SnZrHf2O8 (Immm, No. 71) / LDA (remark: doubtful: it includes the strain energy of another functional's geometry) / formation energy referenced to the Cmmm phases of HfSnO4 and HfZrO4: 17.16 meV per atom